1. tetragonal B2 Ba1 Ir2 [I4/mmm]: HSE06 + spin-orbit coupling intrinsic charge-carrier density (n$_{i}$, 300 K) 1e+21 per cm³, intrinsic charge-carrier density (n$_{i}$, 600 K) 1.1e+21 per cm³, intrinsic charge-carrier density (n$_{i}$, 900 K) 1.1e+21 per cm³
2. tetragonal ordered GeTe$_{0.8}$Se$_{0.2}$ [I4/mmm]: r²SCAN + spin-orbit coupling (remark: The undoped crystal's own electrons and holes change the coefficient by 10 μV/K or more up to 10¹⁸ per cm³ at 300 K, up to 10¹⁹ at 600 K and up to 10²⁰ at 900 K, and the second set's often at heavier doping and lower temperature too. Those values hang on the gap, and on giving electrons and holes the same relaxation time. r2SCAN usually makes a gap too narrow. HSE06 gives these bands a gap of 0.25 eV) intrinsic charge-carrier density (n$_{i}$, 300 K) 1.4e+18 per cm³, intrinsic charge-carrier density (n$_{i}$, 600 K) 1.4e+19 per cm³, intrinsic charge-carrier density (n$_{i}$, 900 K) 5.1e+19 per cm³
3. orthorhombic Ba1 Ge2 Li1 [Pnma]: HSE06 + spin-orbit coupling intrinsic charge-carrier density (n$_{i}$, 300 K) 2.1e+21 per cm³, intrinsic charge-carrier density (n$_{i}$, 600 K) 2.1e+21 per cm³, intrinsic charge-carrier density (n$_{i}$, 900 K) 2.2e+21 per cm³
4. tetragonal Ba1 Bi1 F1 Mg1 [P4/nmm]: HSE06 + spin-orbit coupling intrinsic charge-carrier density (n$_{i}$, 600 K) 5.6e+15 per cm³, intrinsic charge-carrier density (n$_{i}$, 900 K) 2e+17 per cm³
5. BiSc3S6 [P21/m]: HSE06 + spin-orbit coupling intrinsic charge-carrier density (n$_{i}$, 900 K) 9.8e+14 per cm³
6. Hf2ZrNi4Bi4 [I-42m]: r²SCAN + spin-orbit coupling (remark: The undoped crystal's own electrons and holes change the coefficient by 10 μV/K or more up to 10¹⁸ per cm³ at 600 K and up to 10²⁰ at 900 K, and the second set's often at heavier doping and lower temperature too. Those values, of which some even have their sign reversed, hang on the gap, and on giving electrons and holes the same relaxation time. HSE06 gives these bands a gap of 0.63 eV) intrinsic charge-carrier density (n$_{i}$, 300 K) 4.2e+14 per cm³, intrinsic charge-carrier density (n$_{i}$, 600 K) 4.9e+17 per cm³, intrinsic charge-carrier density (n$_{i}$, 900 K) 7.5e+18 per cm³
7. monoclinic Bi1 P1 Sr2 Zn1 [P2$_{1}$/m]: r²SCAN + spin-orbit coupling (remark: The undoped crystal's own electrons and holes change the coefficient by 10 μV/K or more up to 10¹⁸ per cm³ at 600 K and up to 10¹⁹ at 900 K, and the second set's often at heavier doping and lower temperature too. Those values hang on the gap, and on giving electrons and holes the same relaxation time. r2SCAN usually makes a gap too narrow. HSE06 gives these bands a gap of 0.68 eV) intrinsic charge-carrier density (n$_{i}$, 300 K) 2e+15 per cm³, intrinsic charge-carrier density (n$_{i}$, 600 K) 5.5e+17 per cm³, intrinsic charge-carrier density (n$_{i}$, 900 K) 4.9e+18 per cm³
8. Ag(XeF2)2(PF6) [I4/mcm]: r²SCAN + spin-orbit coupling intrinsic charge-carrier density (n$_{i}$, 900 K) 1.3e+16 per cm³
9. tetragonal Al2 Hg1 Te4 [I$\bar{4}$]: HSE06 + spin-orbit coupling intrinsic charge-carrier density (n$_{i}$, 900 K) 1.5e+15 per cm³
10. rhombohedral ordered CdTe$_{0.5}$S$_{0.5}$ [R3m]: HSE06 + spin-orbit coupling intrinsic charge-carrier density (n$_{i}$, 300 K) 3.7e+13 per cm³, intrinsic charge-carrier density (n$_{i}$, 600 K) 3.7e+16 per cm³, intrinsic charge-carrier density (n$_{i}$, 900 K) 5e+17 per cm³
11. monoclinic Ag1 In1 Se3 Zn1 [Cm]: HSE06 + spin-orbit coupling intrinsic charge-carrier density (n$_{i}$, 600 K) 2.5e+15 per cm³, intrinsic charge-carrier density (n$_{i}$, 900 K) 9.5e+16 per cm³
12. orthorhombic ordered Cd$_{0.75}$Zn$_{0.25}$O [Cmmm]: r²SCAN + spin-orbit coupling (remark: The undoped crystal's own electrons and holes change the coefficient by 10 μV/K or more up to 10¹⁹ per cm³ at 300 K, up to 10²⁰ at 600 K and up to 10²⁰ at 900 K, and the second set's often at heavier doping and lower temperature too. Those values, of which some even have their sign reversed, hang on the gap, and on giving electrons and holes the same relaxation time. r2SCAN usually makes a gap too narrow. HSE06 gives these bands a gap of 0.92 eV) intrinsic charge-carrier density (n$_{i}$, 300 K) 1.4e+18 per cm³, intrinsic charge-carrier density (n$_{i}$, 600 K) 1.1e+19 per cm³, intrinsic charge-carrier density (n$_{i}$, 900 K) 2.9e+19 per cm³
13. orthorhombic Al4 Co1 Pr1 [Pmma]: DFT-HSE06 intrinsic charge-carrier density (n$_{i}$, 300 K) 5.3e+20 per cm³, intrinsic charge-carrier density (n$_{i}$, 600 K) 6e+20 per cm³, intrinsic charge-carrier density (n$_{i}$, 900 K) 7.3e+20 per cm³
14. monoclinic Bi2 F1 In1 S4 [C2/m]: r²SCAN + spin-orbit coupling intrinsic charge-carrier density (n$_{i}$, 900 K) 6.6e+15 per cm³
15. MgTiN2 [R-3m]: HSE06 + spin-orbit coupling intrinsic charge-carrier density (n$_{i}$, 600 K) 3.4e+14 per cm³, intrinsic charge-carrier density (n$_{i}$, 900 K) 4.4e+16 per cm³
16. tetragonal Ca1 Ga1 N1 [P4/nmm]: r²SCAN + spin-orbit coupling (remark: The undoped crystal's own electrons and holes change the coefficient by 10 μV/K or more up to 10²¹ per cm³ at 300 K, up to 10²¹ at 600 K and up to 10²¹ at 900 K, and the second set's often at heavier doping and lower temperature too. Those values, of which some even have their sign reversed, hang on the overlap, and on giving electrons and holes the same relaxation time. r2SCAN can close a real gap. HSE06 gives these bands no gap) intrinsic charge-carrier density (n$_{i}$, 300 K) 3.2e+21 per cm³, intrinsic charge-carrier density (n$_{i}$, 600 K) 3.2e+21 per cm³, intrinsic charge-carrier density (n$_{i}$, 900 K) 3.2e+21 per cm³